compound & symmetry & system & functional & result & measured \\
\hline
PbK2H2S3 & Cm & - & r²SCAN+rVV10 & crystal density 3.43 g/cm3; ΔE vs. competing phases 64 meV atom⁻¹; E_coh 3.15 eV atom⁻¹ & - \\
NbTiInO6 & P42 & - & r²SCAN & static εr 38 & - \\
BaNa2K2P2 & R-3m & - & r²SCAN+rVV10 with independent particles and HSE06's gap, at long wavelengths & long-wavelength birefringence in the independent-particle approximation 0.031; static refractive index in the independent-particle approximation 2.57 & - \\
Ta2CTe2 & P-3m1 & - & r²SCAN+rVV10 & integrated solar absorptance A_sol of an optically flat surface 52 %; quasi-static Q_LSPR (−ε1/ε2) at 633 nm 0.00; spectral reflectance at 633 nm 48 % & - \\
NaB3O5 & Cm & - & r²SCAN+rVV10 & ΔEf -2.5 eV atom⁻¹ & Na2B6O10 (phase not stated): formation enthalpy -1094.7 kcal/mol (polycrystal, 298 K, solution calorimetry) \\
CoSe2Cl2 & P2/m & wavelength: 2000, thickness: 10 & r²SCAN+rVV10 & smallest principal plasma frequency ħω_p 0.13 eV; spectral reflectance at 2000 nm 52 %; quasi-static Q_LSPR (−ε1/ε2) at 2000 nm 1.39; lightness index L* 63; a* (+ red, − green) 1; CIELAB b* 5 & - \\
Al16Pd9 & Fm-3m & - & r²SCAN & magnetic moment per atom 0.0 μB per atom & - \\
LiNbO3-type ScFeO3 & - & - & r²SCAN+U, at 0 K, by one route & spontaneous polarization 101.5 μC/cm2 & - \\
HfLi2Rb2Se4 & C222 & temperature: 300 & r²SCAN & four-phonon contribution to the total scattering rate of heat-carrying phonons at 300 K (BTE, r2SCAN) 27 %; Λ50 at 300 K (phonon BTE, r2SCAN) 7.1 nm & - \\
GaKO2 & Ima2 & - & r²SCAN & ΔEf -2.0 eV atom⁻¹ & - \\
Li2TcN3 & Cmc21 & - & r²SCAN & crystal density 3.52 g/cm3; ΔE vs. competing phases 182 meV atom⁻¹; E_coh 4.37 eV atom⁻¹ & - \\
InTlSiTe4 & I-4 & - & r²SCAN & ΔEf -0.3 eV atom⁻¹ & - \\
Al3Ir4Mg & Im-3m & - & GGA-PBEsol & magnetic moment per atom 0.0 μB per atom & - \\
Ti2HoNaO6 & Pmn21 & - & GGA-PBEsol & non-f band gap (PBEsol, valence from the Hubbard-I limit) 2.5 eV & - \\
Ba(N3)F & P4/nmm & - & HSE & calculated energy band gap 5.6 eV & - \\
AcSbTe & P4/nmm & wavelength: 633, thickness: 10 & r²SCAN+rVV10 & chroma C* 20; integrated solar absorptance A_sol of an optically flat surface 53 %; daylight transmittance at a film thickness of 10 nm 72 %; energy width of the hyperbolic regime 1.47 eV; polarization contrast in reflectance at 633 nm 11 points & - \\
CsBrF6 & R-3 & - & r²SCAN+rVV10 & magnetic moment per atom 0.0 μB per atom & - \\
WKCsO4 & Cmcm & - & r²SCAN & volume 23 A^3/atom & - \\
TaCsB2O6 & Pmn21 & - & HSE & calculated smallest direct gap 5.29 eV & - \\
ZrVGe & P4/nmm & - & r²SCAN & ΔEf -0.8 eV atom⁻¹ & - \\
ordered NbAs0.5P0.5 & P-6m2 & - & GGA-PBEsol & calculated energy band gap 0.0 eV & - \\
wurtzstannite SnZnCu2S4 & - & - & r²SCAN & calculated energy band gap 0.4 eV & - \\
TcReV2 & Fm-3m & - & r²SCAN & phonon-limited resistivity at 300 K along the most conductive direction (r2SCAN) 8.08 uOhm cm; resistivity anisotropy ρ_max/ρ_min (r2SCAN) 1; r2SCAN electron-phonon resistivity at 77 K in the Ziman approximation 0.75 uOhm cm; temperature coefficient of the phonon-limited resistivity at 300 K in r2SCAN 0.396 % per K; Drude scattering time τ at 300 K 24.5 fs; plasma energy ħω_p (r2SCAN) 4.97 eV & - \\
La6MgSn & Fm-3m & - & r²SCAN & volume 33 A^3/atom & - \\
AuPdTe4 & P2/m & - & r²SCAN+rVV10, from the optical spectrum & Drude plasma frequency 4.82 eV & - \\
Sc3SiO & Pm-3m & - & the learned potential PET-MAD, at its own relaxed structure and not DFT's & MLIP-relaxed volume 15.75 A^3/atom; formation energy ΔEf with structures relaxed and evaluated by a machine-learned interatomic potential -1.616 eV atom⁻¹; formation energy with respect to competing phases, with relaxations and energies from the same ML interatomic potential 118 meV atom⁻¹ & - \\
InTe & R3m & - & a calculation of effective masses (r²SCAN on HSE06's structure, without spin-orbit coupling) & ⟨mh*⟩ 0.471 m_e; electron effective mass for density of states calculations 0.148 m_e; electron effective mass in the lightest direction 0.14 m_e; maximum directional electron effective mass 0.192 m_e; vertical energy gap from the conduction band edge to the next band up 1.12 eV; DOS effective mass md* for holes 0.926 m_e & InTe (tetragonal, I4/mcm): hole mass 0.26 m_e, electron mass 0.09 m_e \\
Bi2AgNa2 & Amm2 & - & r²SCAN & crystal density 7.19 g/cm3; ΔE vs. competing phases 53 meV atom⁻¹; E_coh 2.17 eV atom⁻¹; total density of states (TDOS) at EF 0.31 per eV per atom & - \\
Sc2TeO6 & P-31m & - & HSE & ΔEf -2.4 eV atom⁻¹ & - \\
LiNaS & P4/nmm & temperature: 300, bands: hse06, carriers: holes, doping: 19 & r²SCAN's bands fitted to HSE06's (with spin-orbit coupling) & Eg used (HSE06+SOC) 4.17 eV & - \\
CuBa2LiH6 & Fm-3m & - & HSE & magnetic moment per atom 0.0 μB per atom & - \\
NbIn2S2 & R3m & - & r²SCAN+rVV10, for the best-conducting or the mean polarisation & energy ħω_pl of the lowest plasma resonance (highest-conductivity or mean polarisation) 4.17 eV & - \\